First-principles data

r2SCAN predicts that sodium on the hafnium site (Na_Hf) in monoclinic hafnium dioxide in P21/c (total spin moment of 2 μB in the +1 charge state and 1 μB in the 0 charge state) (remark: the same atoms are lower as another defect; one charge would lose its carrier to a band; such energies were too low in their lab check) has a vertical emission energy if radiative (electron capture at charge +1) of 3.55 eV.